Simulation summary

[DFT-PBEsol] Ta2WNbC2 [Pm]: density of states within about 0.2 eV of the Fermi level = 0.355 states/eV per atom, shear modulus (Hill average) = 151.2 GPa, Young's modulus (Hill average) = 383.5 GPa, Drude plasma energy (mean over directions) = 4.639 eV, resistivity times mean free path, ρλ (mean over directions) = 13.34 10⁻¹⁶ Ω m², Poisson's ratio (Hill average) = 0.268
[DFT-r2SCAN] TaCo2Cu [P4/mmm]: density of states within about 0.2 eV of the Fermi level = 0.168 states/eV per atom, mean Fermi velocity = 4.348 10⁵ m/s, Drude plasma energy (mean over directions) = 2.874 eV, Drude plasma energy (in the basal plane) = 2.974 eV, Drude plasma energy (along c) = 2.663 eV, resistivity times mean free path, ρλ (mean over directions) = 33.47 10⁻¹⁶ Ω m²
[r2SCAN+SOC] Ti3Zn2Ga [P4/mmm]: density of states within about 0.2 eV of the Fermi level = 0.898 states/eV per atom
[DFT-r2SCAN] TiAuAl [P-6m2]: density of states within about 0.2 eV of the Fermi level = 0.700 states/eV per atom, mean Fermi velocity = 3.409 10⁵ m/s, energy relative to the F-43m structure = 13.61 meV/atom
[DFT-r2SCAN] HfTiC2 [P4/mmm]: density of states within about 0.2 eV of the Fermi level = 0.124 states/eV per atom
[SCAN+rVV10] ZrSnS3Te [P3m1]: density of states within about 0.2 eV of the Fermi level = 0.273 states/eV per atom
[v2-sregTM] Pb2FeWO6 [Fm-3m]: density of states within about 0.2 eV of the Fermi level = 0.237 states/eV per atom, spin polarisation near the Fermi level = -100 %, largest spin moment on one atom = 3.751 μB
[DFT-r2SCAN] SrAg2Ga [R-3m], -0.8% uniaxial strain along [1-100]: density of states within about 0.2 eV of the Fermi level = 0.467 states/eV per atom, mean Fermi velocity = 7.059 10⁵ m/s, energy relative to the unstrained cell = 0.479 meV/atom, uniaxial stress, positive in tension = -0.637 GPa
[DFT-r2SCAN] Ca2AlSi [Amm2]: density of states within about 0.2 eV of the Fermi level = 0.301 states/eV per atom, mean Fermi velocity = 4.465 10⁵ m/s, Drude plasma energy (mean over directions) = 2.573 eV, resistivity times mean free path, ρλ (mean over directions) = 36.78 10⁻¹⁶ Ω m²
[DFT (LDA)] CoPt8 [I4/mmm]: density of states within about 0.2 eV of the Fermi level = 1.490 states/eV per atom, spin polarisation near the Fermi level = -34.56 %, largest spin moment on one atom = 2.005 μB
[r2SCAN+rVV10] PtPbBiO6 [P312]: density of states within about 0.2 eV of the Fermi level = 0.307 states/eV per atom
[DFT-PBEsol] La2Rh [R-3m], -1.6% biaxial strain in the (0001) plane: density of states within about 0.2 eV of the Fermi level = 1.097 states/eV per atom, mean Fermi velocity = 3.529 10⁵ m/s, energy relative to the unstrained cell = 1.963 meV/atom, mean in-plane stress, positive in tension = -0.556 GPa
[DFT-PBEsol] BaAu2P2 [P21/m]: density of states within about 0.2 eV of the Fermi level = 0.441 states/eV per atom
[SCAN] MgCoB [P4/nmm]: density of states within about 0.2 eV of the Fermi level = 0.213 states/eV per atom
[DFT-HSE06] ZrPd3 [Pm-3m], on the lattice of TiPd3: density of states within about 0.2 eV of the Fermi level = 0.268 states/eV per atom, mean Fermi velocity = 3.416 10⁵ m/s
[r2SCAN+SOC] LaPdIn2Si [Imm2]: density of states within about 0.2 eV of the Fermi level = 0.247 states/eV per atom
[rMS-RPBEl] Ti3NbMoAl3 [P4mm]: density of states within about 0.2 eV of the Fermi level = 1.104 states/eV per atom
[DFT (LDA)] CaAg2In [Fm-3m], at 1.5 GPa: density of states within about 0.2 eV of the Fermi level = 0.436 states/eV per atom, mean Fermi velocity = 8.132 10⁵ m/s
[HSEsol] Ru2Pt [P-6m2]: density of states within about 0.2 eV of the Fermi level = 0.754 states/eV per atom
[DFT (LDA)] AuMgCuZn [F-43m]: density of states within about 0.2 eV of the Fermi level = 0.262 states/eV per atom, mean Fermi velocity = 12.62 10⁵ m/s
[DFT-HSE06] Nb3Mo3PtAl [Pmm2]: density of states within about 0.2 eV of the Fermi level = 0.770 states/eV per atom
[HSE03] TaCo2B2 [I4/mmm], -2.25% biaxial strain in the (110) plane: density of states within about 0.2 eV of the Fermi level = 0.341 states/eV per atom, energy relative to the unstrained cell = 22.96 meV/atom, mean in-plane stress, positive in tension = -18.09 GPa
[DFT-HSE06] Zn2PtAg [Pmmm]: density of states within about 0.2 eV of the Fermi level = 0.251 states/eV per atom, mean Fermi velocity = 11.21 10⁵ m/s
[DFT-HSE06] Sc2S [P63/mmc], on the lattice of Sc2Se: density of states within about 0.2 eV of the Fermi level = 1.191 states/eV per atom